{"compound": "gaseous AlMe(OMe)2", "system": "name: dimethoxo(methyl)aluminium", "method": "PBE0-D3(BJ)//ωB97X-D3(BJ)", "remark": "not checked against measurements; the ion is at best metastable", "EA_ad [eV]": 0.07, "VDE of the anion [eV]": 1.00}
{"compound": "gaseous GeH3(OMe)", "system": "name: methoxygermane", "method": "PBE0-D3(BJ)//ωB97X-D3(BJ)", "remark": "not checked against measurements; the ion is at best metastable", "EA_ad [eV]": -0.57, "VDE of the anion [eV]": 1.15}
{"compound": "gaseous Zr(NH2)2(NMe2)2", "system": "name: diamidobis(dimethylamido)zirconium", "method": "PBE0-D3(BJ)//ωB97X-D3(BJ)", "remark": "not checked against measurements; more diffuse functions might bind the anion more; the ion is at best metastable", "EA_ad [eV]": -0.45, "VDE of the anion [eV]": 0.25}
{"compound": "gaseous ZrCp2Me", "system": "name: bis(cyclopentadienyl)(methyl)zirconium", "method": "B2GP-PLYP-D3(BJ)//ωB97X-D3(BJ)", "remark": "not checked against measurements; a ground state's spin is unsure", "EA_ad [eV]": 0.27, "VDE of the anion [eV]": 0.30}
{"compound": "gaseous GaCl(NMe3)", "system": "name: chloro(trimethylamine)gallium", "method": "r²SCAN-D4//ωB97X-D3(BJ)", "remark": "not checked against measurements; more diffuse functions might bind the anion more; the ion is at best metastable; a dipole-bound anion wouldn't show in this basis", "EA_ad [eV]": 0.05}
{"compound": "gaseous B(iPr)Cl", "system": "name: chloro(isopropyl)boron", "method": "ωB97M-V//ωB97X-D3(BJ)", "remark": "not checked against measurements", "EA_ad [eV]": 0.77}
{"compound": "gaseous TaCl3(NEtMe)", "system": "name: trichloro(ethylmethylamido)tantalum", "method": "r²SCAN-D4//ωB97X-D3(BJ)", "remark": "not checked against measurements; a ground state's spin is unsure", "EA_ad [eV]": 0.99, "VDE of the anion [eV]": 1.52}
{"compound": "gaseous NbS", "system": "name: niobium monosulfide", "method": "CCSD(T)//ωB97X-D3(BJ)", "remark": "not checked against measurements; a ground state's spin is unsure", "EA_ad [eV]": 1.35, "VDE of the anion [eV]": 1.35}
{"compound": "gaseous Rh(PH3)", "system": "name: (phosphine)rhodium", "method": "CCSD(T)//ωB97X-D3(BJ)", "remark": "not checked against measurements; a ground state's spin is unsure; more diffuse functions might bind the anion more", "EA_ad [eV]": 0.41, "VDE of the anion [eV]": 0.40}
{"compound": "gaseous SnH3(NiPr2)", "system": "name: (diisopropylamido)trihydridotin", "method": "B2GP-PLYP-D3(BJ)//ωB97X-D3(BJ)", "remark": "not checked against measurements; the ion is at best metastable", "EA_ad [eV]": -0.33, "VDE of the anion [eV]": 1.11}
{"compound": "gaseous RhCp(NH3)", "system": "name: ammine(cyclopentadienyl)rhodium", "method": "r²SCAN-D4//ωB97X-D3(BJ)", "remark": "not checked against measurements; the ion is at best metastable; a dipole-bound anion wouldn't show in this basis", "AEA (anion rearranges) [eV]": 0.14}
{"compound": "gaseous GaHEt2", "system": "name: diethylhydridogallium", "method": "B2GP-PLYP-D3(BJ)//ωB97X-D3(BJ)", "remark": "not checked against measurements; the ion is at best metastable", "EA_ad [eV]": -0.02, "VDE of the anion [eV]": 0.70}
{"compound": "gaseous acnac", "system": "name: the neutral radical of the 4-methylamino-3-penten-2-onato ligand", "method": "ωB97M-V//ωB97X-D3(BJ)", "EA_ad [eV]": 2.27}
{"compound": "gaseous CuCl(NCMe)", "system": "name: (acetonitrile)chlorocopper", "method": "PBE0-D3(BJ)//ωB97X-D3(BJ)", "remark": "not checked against measurements", "EA_ad [eV]": 0.49, "VDE of the anion [eV]": 1.58}
{"compound": "gaseous HfCp", "system": "name: (cyclopentadienyl)hafnium", "method": "r²SCAN-D4//ωB97X-D3(BJ)", "remark": "not checked against measurements; more diffuse functions might bind the anion more", "EA_ad [eV]": 0.54, "VDE of the anion [eV]": 0.49}
{"compound": "gaseous RuBr4", "system": "name: ruthenium tetrabromide", "method": "ωB97M-V//ωB97X-D3(BJ)", "remark": "not checked against measurements; a ground state's spin is unsure", "EA_ad [eV]": 4.07, "VDE of the anion [eV]": 4.70}
{"compound": "gaseous TaF4(CO)", "system": "name: carbonyltetrafluorotantalum", "method": "ωB97M-V//ωB97X-D3(BJ)", "remark": "not checked against measurements", "EA_ad [eV]": 2.20}
{"compound": "gaseous [LiH]2", "system": "name: lithium hydride dimer", "method": "CCSD(T)//ωB97X-D3(BJ)", "remark": "not checked against measurements; the ion is at best metastable", "AEA (anion rearranges) [eV]": 0.02, "VDE (rearranged anion) [eV]": 1.02}
{"compound": "gaseous VI4", "system": "name: vanadium tetraiodide", "method": "ωB97M-V//ωB97X-D3(BJ)", "remark": "not checked against measurements; unsure, as CCSD(T) disagrees", "EA_ad [eV]": 4.50}
{"compound": "gaseous Si5H12", "system": "name: neopentasilane", "method": "CCSD(T)//ωB97X-D3(BJ)", "remark": "not checked against measurements", "EA_ad [eV]": 0.17, "VDE of the anion [eV]": 1.39}
{"compound": "gaseous Mo(Me-amd)", "system": "name: (N,N'-dimethylacetamidinato)molybdenum", "method": "PBE0-D3(BJ)//ωB97X-D3(BJ)", "remark": "not checked against measurements; a ground state's spin is unsure", "EA_ad [eV]": 0.46, "VDE of the anion [eV]": 0.66}
{"compound": "gaseous InMe2(dmae)", "system": "name: (2-dimethylaminoethoxo)dimethylindium", "method": "r²SCAN-D4//ωB97X-D3(BJ)", "remark": "not checked against measurements; the ion is at best metastable; a dipole-bound anion wouldn't show in this basis", "AEA (anion rearranges) [eV]": 0.01}
{"compound": "gaseous CH2FI", "system": "name: fluoroiodomethane", "method": "B2GP-PLYP-D3(BJ)//ωB97X-D3(BJ)", "remark": "not checked against measurements", "adiabatic electron affinity (anion is a weakly bound complex of fragments) [eV]": 1.00}
{"compound": "gaseous TaCl3(OH)", "system": "name: trichloro(hydroxo)tantalum", "method": "ωB97M-V//ωB97X-D3(BJ)", "remark": "not checked against measurements; spin-contaminated", "EA_ad [eV]": 1.66, "VDE of the anion [eV]": 2.62}
{"compound": "gaseous MnCl(CO)2", "system": "name: dicarbonylchloromanganese", "method": "ωB97M-V//ωB97X-D3(BJ)", "remark": "not checked against measurements; a ground state's spin is unsure; spin-contaminated", "EA_ad [eV]": 1.57, "VDE of the anion [eV]": 2.12}
{"compound": "gaseous WCl4(NEtMe)", "system": "name: tetrachloro(ethylmethylamido)tungsten", "method": "ωB97M-V//ωB97X-D3(BJ)", "remark": "not checked against measurements", "EA_ad [eV]": 2.97}
{"compound": "gaseous Cu(acac)(NH3)", "system": "name: (acetylacetonato)(ammine)copper", "method": "PBE0-D3(BJ)//ωB97X-D3(BJ)", "remark": "not checked against measurements; the ion is at best metastable; a dipole-bound anion wouldn't show in this basis", "adiabatic electron affinity (anion is a weakly bound complex of fragments) [eV]": -0.51}
{"compound": "gaseous Ge2H6", "system": "name: digermane", "method": "CCSD(T)//ωB97X-D3(BJ)", "remark": "not checked against measurements; the ion is at best metastable", "EA_ad [eV]": -0.34, "VDE of the anion [eV]": 1.07}
{"compound": "gaseous Ni(C2H4)(CO)3", "system": "name: tricarbonyl(ethylene)nickel", "method": "B2GP-PLYP-D3(BJ)//ωB97X-D3(BJ)", "remark": "not checked against measurements; spin-contaminated", "adiabatic electron affinity (anion is a weakly bound complex of fragments) [eV]": -0.12, "VDE of the anion (dissociated into weakly bound fragments) [eV]": 1.01}
{"compound": "gaseous C6F14", "system": "name: perfluorohexane", "method": "B2GP-PLYP-D3(BJ)//ωB97X-D3(BJ)", "remark": "not checked against measurements", "adiabatic EA (large bond elongation in the anion) [eV]": 0.11, "anion VDE (highly stretched anion) [eV]": 3.12}
{"compound": "gaseous Si(NH2)", "system": "name: amidosilicon", "method": "ωB97M-V//ωB97X-D3(BJ)", "remark": "not checked against measurements; a ground state's spin is unsure; the ion is at best metastable", "EA_ad [eV]": -0.07, "VDE of the anion [eV]": 0.21}
{"compound": "gaseous dmae", "system": "name: 2-dimethylaminoethoxyl radical", "method": "PBE0-D3(BJ)//ωB97X-D3(BJ)", "remark": "this method's mean absolute error is over its lab check's limit", "EA_ad [eV]": 1.56}